Simulation summary

Compound & Case & Method & Remark & Result \\
\hline
reaction Co(CH3CH(CH3)NCHCNCH(CH3)CH3)(iPr-dad)* → Co(iPr-dad)* + CH3CH(CH3)NCHCNCH(CH3)CH3* on Si-terminated CoSi2(111) & iPr-dad: 1,4-diisopropyl-1,4-diazabutadiene & r2SCAN+rVV10//rev-vdW-DF2 & this method puts whole depositions too far uphill; close to its periodic image, so may depend on the cell's size & reaction energy (each species adsorbed separately) -1.10 eV \\
α-cristobalite SiO$_2$(101) surface with a single-silanol density of 4.9 nm⁻² & reaction O-Hf(NEtMe)3* + H2Se → O-Hf(NEtMe)2(SeH)* + HNEtMe (co-reactant's ligand exchange; following O-H* + Hf(NEtMe)4 → O-Hf(NEtMe)3* + HNEtMe; the grafted Hf is bonded to one O and one OH of the surface), surface cell area 1.63 nm² & ωB97M-V//r2SCAN+rVV10 & not checked against measurements; other bonds change too & reaction energy (from the separated reactants to the separated products) -1.26 eV; reaction energy (from the separated reactants to the adsorbed products, before desorption) -0.74 eV \\
the reaction RhO(hfac)* → Rh(hfac)* + O* on Rh(111) & hfac: hexafluoroacetylacetonate & optB88-vdW//rev-vdW-DF2 & this method puts whole depositions too far uphill & reaction energy (each species adsorbed separately) 0.19 eV \\
reaction W(CH3C(CH2)(CH3)N)((CH3)3CN)* → W((CH3)3CN)* + CH3C(CH2)(CH3)N* on Si-terminated tetragonal WSi2(112) & - & rev-vdW-DF2 & this method puts whole depositions too far uphill & reaction energy (each species adsorbed separately) 0.20 eV \\
reaction Al(acac)(CH3)2* → Al(acac)(CH3)* + CH3* on Mo(321) & acac: acetylacetonate & RPBE//rev-vdW-DF2 & this method puts whole depositions too far uphill & reaction energy (each species adsorbed separately) -0.46 eV \\
MeC(NMe)2* + NH$_3$* → MeC(NMe)(NHMe)* + NH$_2$* on Ru(10$\bar{1}$5) & HMe-amd: N,N'-dimethylacetamidine, Me-amd: N,N'-dimethylacetamidinate & optB88-vdW//rev-vdW-DF2 & not checked against measurements & reaction energy (each species adsorbed separately) -0.11 eV \\
reaction Ta(N(CH3)2)2* + H* → Ta(N(CH3)2)* + HN(CH3)2* on Si-terminated TaSi2(10-12) & - & RPBE//rev-vdW-DF2 & this method puts whole depositions too far uphill & reaction energy (each species adsorbed separately) 0.05 eV \\
CHCHCHCHCHCH* dissociation to CHCHCHCHCHC* + H* at the (111) surface of nickel & - & rev-vdW-DF2 & not checked against measurements & reaction energy (each species adsorbed separately) -0.02 eV \\
otherwise clean Si(001)-2×1 under −3.0% in-plane strain & reaction PH2* → PH* + H* (decomposition of an adsorbed fragment; the group's H moves to a surface Si atom that is two bonds from its site, and its P atom bonds to a surface Si atom that is two bonds from its site) at the two atoms of one dimer (Si-PH2 and Si-H), surface cell area 2.22 nm² & HSE06-D3(BJ)//r2SCAN+rVV10 & not checked against measurements; a bare dimer is flat rather than buckled in some state & reaction energy -0.29 eV; reaction energy (to the product, at the best site found) -0.66 eV \\
CH$_2$CHCHC* dissociation to CHCHCHC* + H* at the (211) surface of iridium & - & RPBE//rev-vdW-DF2 & not checked against measurements & reaction energy (each species adsorbed separately) -0.28 eV \\
reaction Ti(HN(CH3)2)(N(CH3)2)(NH)* → Ti(N(CH3)2)(NH)* + HN(CH3)2* on N/Ti-terminated TiN(100) & - & rev-vdW-DF2 & this method puts whole depositions too far uphill & reaction energy (each species adsorbed separately) 0.15 eV \\
bare Cu(111) surface & reaction [C2H3O2]* + HfI4 → I* + [C2H3O2]HfI3* at a full inhibitor layer of acetic acid (bound by AcOH → C2H3O2* + ½ H2; 6.7 per nm²), less one molecule per cell,, 1.48 nm² surface unit cell & r2SCAN+rVV10 & not checked against measurements & reaction energy (from the separated reactants to the adsorbed products) -2.82 eV \\